crystal & case & method & remark & switching barrier [meV per 10-atom cell] \\
\hline
a CuInP2S6-type monolayer of CuInP2S6 & uniform polarization reversal at fixed lattice & HSE06 on r2SCAN+rVV10 geometries & not checked against measurements; not at this method's own saddle & 243.30 \\